Within DFT-r2SCAN, Zn2SnO4 (P4122) with Cl on 1.56% of the O sites (7.7×10²⁰ cm⁻³) (periodic array of neutral dopants, site beside 3 Zn and 1 Sn, at the undoped r2SCAN lattice, no spin-orbit coupling) (remark: the same calculation in HSE06 missed its lab check) is found to have a Burstein–Moss shift of the undoped host at the same electron concentration in the rigid-band approximation of 0.963 eV, an electron optical mass (pristine host, rigid-band model, same carrier concentration) of 0.399 mₑ and an unscreened plasma frequency ħω_p (rigid-band model of the undoped host, same electron density) of 1.63 eV.

the reaction Al(CH3CH(CH2)CH3)3* + CuI* → Al(CH3CH(CH2)CH3)3I* + Cu* on Al/Cu-terminated θ-CuAl2(101) was studied in rev-vdW-DF2 (remark: this method missed its lab check; only an estimate, as no saddle converged), where its E_act vs. separately adsorbed reactants equals 0.37 eV.

Within DD-PBE0 on HSE06 geometries, the F(O)–Ge(Al) center in sapphire (aluminium oxide) (charge +1, spin 1/2, about C1 symmetry, nucleus: O with 3 Al at 1.86 to 1.96 Å and 1 Ge at 1.91 Å, 1.91 Å from the atom with the most spin) (remark: this charge is never the stable one; the sign means little, as η is near 1) is found to have a quadrupolar coupling constant χ of oxygen-17 of -3.07 MHz.

Within optB88-vdW//rev-vdW-DF2, the reaction Al(MeCp)Cl* → AlCl* + (MeCp)* on Al-terminated D023-ZrAl3(110) (remark: the same calculation in rev-vdW-DF2 missed its lab check) is found to have a reaction barrier measured from the adsorbed reactant of 0.44 eV.

Within DFT-r2SCAN, germanium(IV) nitride (Ge3N4) in #176 (β-Si3N4 structure, uniaxial tensile stress along [2-1-10]) is found to have a dilatation at 15% applied strain in tension of 6.2 %, a dilatation at 17.5% applied strain in tension of 7.3 %, a dilatation at 18.8% applied strain in tension of 7.7 % and a dilatation at 19.4% applied strain in tension of 7.7 %.

Within DFT-r2SCAN, an O atom (bonded to 2 In and 2 Zn; 3.20 Å from the defect) at an O vacancy (charge +2; the missing O was bonded to 2 In and 1 Zn; nearest metals In at 2.1 Å, Zn at 2.2 Å, In at 2.3 Å, Zn at 2.6 Å and Zn at 3.2 Å) in indium zinc oxide (amorphous, 1 In per 2 Zn) (remark: such values missed their lab check; a learned potential made the glass) is found to have a ¹⁷O quadrupolar coupling constant C_Q of -4.16 MHz and a ηQ of 0.23.

Al(i) diffusion in niobium disilicide (NbSi2) in #180 was studied in PBEsol on r2SCAN geometries (remark: not checked against measurements), where its migration barrier in all three dimensions equals 0.69 eV and its dissolution energy of Al at the rate-limiting saddle point (reference: bulk aluminum) equals 4.21 eV.

K migration by the vacancy mechanism in Al3Sc in Pm-3m (on Al's site, paired with a vacancy of Al) was studied in optB86b-vdW on r2SCAN geometries (remark: the same calculation in r2SCAN missed its lab check), where its Ea for diffusion at constant cv equals 0.77 eV.

Within r2SCAN+rVV10, silicon-doped, cation-deficient ZnO, hexagonal BN-like polymorph with planarity enforced, 4.17% dopant and 4.17% compensating vacancies on cation sites (stress-free, Zn44Si2O48 SQS supercell, one configuration) is found to have an average effective coordination number of Zn of 4.4, a mean bond length of zinc atoms of 2.016 Å, an average effective coordination number of Si of 4.0, a mean bond length of silicon atoms of 1.693 Å, an average effective coordination number of O of 4.0 and a mean bond length of oxygen atoms of 1.981 Å.

the reaction SiF2I* → SiF2* + I* on Co/Si-terminated CoSi2(110) was studied in harmonic transition-state theory on optB88-vdW//rev-vdW-DF2 (remark: the same calculation in rev-vdW-DF2 missed its lab check on barriers), where its 200 °C forward rate constant, log10(k/s⁻¹) equals 11.7, its 300 °C forward rate constant, log10(k/s⁻¹) equals 11.9, its 400 °C forward rate constant, log10(k/s⁻¹) equals 12.1 and its log10 of the site-normalized backward rate constant in s⁻¹ at unit coverages, 300 °C equals 12.4.

Within DFT-r2SCAN, a gallium vacancy near the interface of SiO2 with the two polar faces of Al0.25Ga0.75N (0.8 Å into the Al0.25Ga0.75N from interface 1, the metal face, (0001), of Al0.25Ga0.75N against SiO2, at a site bonded to 3 N + 1 O) (remark: one site in one model; a metastable level in HSE06; includes a wider rearrangement of the stack; not converged with the cell's size; the same calculation in HSE06 missed its lab check) is found to have a trap energy ET − EV for the 0/-1 transition, with respect to the Al0.25Ga0.75N valence band of 1.62 eV and a trap energy ET − EV for the -1/-2 transition, with respect to the Al0.25Ga0.75N valence band of 1.34 eV.

the reaction AlH3(N(CH3)3)* → AlH2(N(CH3)3)* + H* on Al-terminated γ-TiAl(110) precovered with 3.7 N(CH3)2 per nm² (1.37 nm² cell) was studied in harmonic transition-state theory on r2SCAN+rVV10//rev-vdW-DF2 (remark: the same calculation in rev-vdW-DF2 missed its lab check on clean surfaces' barriers; the layer rearranges into a higher form than its reference, and a lower one may exist; the slab's lower magnetic state isn't used; may be too fast, as any rise to the separated fragments isn't counted), where its common logarithm of the reaction probability per surface collision from the gas phase at 300 °C, layer blocking not included equals 0.0.